DFT results

HSE06 ΔSCF on r2SCAN+rVV10 geometries predicts that a Cl atom (bonded to Si, and to Hf of the surface; Cl-Si 2.15 Å, Cl-surface Hf 2.83 Å) of intact adsorbed Si2Cl6 on pristine monoclinic HfO2(-111) (adsorbate coverage of 0.76 per nm²) (remark: not checked against measurements; at best metastable, as a reacted form is lower) has a core-level Cl 2p3/2 binding-energy shift (relative to Cl bonded to Si in gaseous Si2Cl6) of -1.35 eV. r2SCAN ΔSCF on r2SCAN+rVV10 geometries predicts that a Cl atom (bonded to 3 Co of the surface; one of 2 alike) of reacted WCl6 (split into Cl4W (on Co) and 2 × Cl (on Co)) on pristine Co(0001) (adsorbate coverage of 1.19 per nm²) (remark: not checked against measurements; other products may be lower) has a core-level Cl 2p3/2 binding-energy shift (relative to Cl bonded to W in gaseous WCl6, after adding the adsorbate-free surface's work function) of -2.11 eV, an initial-state part of the Cl 2p3/2 shift (relative to Cl bonded to W in gaseous WCl6, after adding the adsorbate-free surface's work function) of 0.12 eV and a final-state (screening) part of the Cl 2p3/2 shift (relative to Cl bonded to W in gaseous WCl6, after adding the adsorbate-free surface's work function) of -2.23 eV. r2SCAN ΔSCF on r2SCAN+rVV10 geometries predicts that a Cl atom (bonded to Ti of the surface) of reacted SiCl4 (split into Cl3Si (on O and Ti) and Cl (on Ti)) on clean anatase-TiO2(101) slab (adsorbate coverage of 0.86 per nm²) (remark: not checked against measurements; other products may be lower) has a core-level Cl 2p3/2 binding-energy shift (relative to Cl bonded to Si in gaseous SiCl4) of -3.56 eV, an initial-state part of the Cl 2p3/2 shift (relative to Cl bonded to Si in gaseous SiCl4) of -1.53 eV and a final-state (screening) part of the Cl 2p3/2 shift (relative to Cl bonded to Si in gaseous SiCl4) of -2.03 eV.